Calculated properties

compound & system & functional & remark & result \\
\hline
amorphous ternary oxide containing indium and zinc in a mole ratio of 2 to 1 & In atom (bonded to 5 O; 3.86 Å from the defect) at interstitial H (charge +1; as a hydroxyl; nearest metals In at 2.6 Å, Zn at 2.6 Å, In at 2.7 Å, In at 3.1 Å and In at 3.2 Å) & HSE06 on r²SCAN geometries & such values missed their lab check, which had only other elements; a learned potential made the glass; includes a lasting rearrangement of the glass & indium-115 quadrupolar coupling C_Q 411 MHz \\
aluminum-doped TiO2 anatase (2 Al in place of titanium and 1 vacant oxygen site in 8 formula units) & space group P-1, lowest-energy configuration sampled, fully relaxed at zero pressure, a ≤ b in the parent anatase frame, single domain, strain held fixed, 0 K & r²SCAN+rVV10 with PBEsol's Born charges and ε∞ & this method missed its lab check; the anatase cell is partly reconstructed; a lower form of the anatase cell exists & average static dielectric constant 18.4; a-axis static dielectric constant 15.8; static permittivity in the b direction 21.2; static permittivity εc 18.2 \\
[RuO2F(OH)(H2O)] dissolved in water & trigonal bipyramidal, triplet & B3LYP-D4/C-PCM with no outer waters & - & bond length r(O-H) at the H bearing the most positive charge 0.975 angstrom; vibrational zero-point energy 124.2 kJ/mol; CN of Ru 5 \\
amorphous HfO2 with 6.7×10¹⁴ OH/cm² & reaction [C5H13O2Si]* + Ru(tmm)(CO)3 → [C5H13O2Si]Ru(tmm)(CO)2* + CO (Ru(tmm)(CO)3 = tricarbonyl(trimethylenemethane)ruthenium) at a full inhibitor layer of trimethoxy(propyl)silane (bound by Si(nPr)(OMe)3 + H* → SiC5H13O2* + CH4O; 2.5 per nm²), A = 1.19 nm², P = 10 Pa & transition-state theory on r²SCAN+rVV10 & not checked against measurements; one patch of a glass that a learned potential made; with estimated vibrations & Arrhenius activation energy of the surface reaction starting from the adsorbed state at 250 °C 1.84 eV; log10 of the prefactor of the reaction from the adsorbed state in s⁻¹ at 250 °C 13.2; log10 of the surface reaction rate constant relative to the adsorbed state, k in s⁻¹, T = 250 °C -4.5; log10 kr (reverse reaction, kr in s⁻¹) at 250 °C 11.3; log10 of the reactive uptake coefficient at 250 °C -17.9 \\